First-principles data

(110) InNi2Sc2 surface (P4/mbm), Sc termination above Ni
functional: DFT-r2SCAN
vacuum work function: 3.2 eV